First-principles data

crystal & space group & method & energy relative to the composition-weighted average of CaO and CdO in their Fm-3m forms [meV/atom] \\
\hline
CaCdO2 & P4/mmm & DFT (r2SCAN) & -13.87 \\